{"formula": "diamond cubic elemental silicon", "case": "Hf_{i}, charge 0, spin 1, about C3v symmetry, nucleus: Si with 4 Si at 2.32 to 2.49 Å and 1 Hf at 2.47 Å, 2.47 Å from the atom with the most spin", "xc": "r²SCAN on HSE06 geometries", "remark": "the ground state is unsure; sensitive to the k-mesh; the isotropic part lacks core polarization", "²⁹Si isotropic hyperfine coupling constant [MHz]": 9.06, "anisotropic HF interaction constant b for ²⁹Si (defined by A∥ = a + 2b) [MHz]": -0.37}
{"formula": "alpha-quartz silicon dioxide", "sg": "P3221", "case": "P_{Si}-H_{i} associate, charge -1, spin 1/2, about C1 symmetry, nucleus: Si with 4 O at 1.59 to 1.63 Å, 2.96 Å from the atom with the most spin", "xc": "DD-PBE0 on HSE06 geometries", "remark": "this charge is never the stable one; the isotropic part lacks core polarization", "²⁹Si isotropic hyperfine coupling constant [MHz]": 6.66, "anisotropic HF interaction constant b for ²⁹Si (defined by A∥ = a + 2b) [MHz]": -0.47}
{"formula": "β-Si3N4", "sg": "P63/m", "case": "Ge on N's site, charge 0, spin 1/2, on the N site with 3 Si at a mean 1.73 Å, about C3h symmetry, nucleus: Si with 4 N at 1.71 to 1.74 Å, 3.98 Å from the atom with the most spin, mean of 6 alike", "xc": "PBEsol on HSE06 geometries", "remark": "this charge is never the stable one; the isotropic part lacks core polarization", "²⁹Si isotropic hyperfine coupling constant [MHz]": -2.89, "anisotropic HF interaction constant b for ²⁹Si (defined by A∥ = a + 2b) [MHz]": -0.21}
{"formula": "4H-carborundum", "case": "Ti_{Si}-V_{C} associate, 4H polytype, charge +1, spin 1/2, on the hexagonal site of C and the quasi-cubic site of Si, about Cs symmetry, nucleus: Si with 3 C at 1.85 to 1.88 Å, 3.0 Å from the atom with the most spin, mean of 2 alike", "xc": "HSE06 hybrid DFT", "remark": "the isotropic part lacks core polarization", "²⁹Si isotropic hyperfine coupling constant [MHz]": -19.4, "anisotropic HF interaction constant b for ²⁹Si (defined by A∥ = a + 2b) [MHz]": -6.06}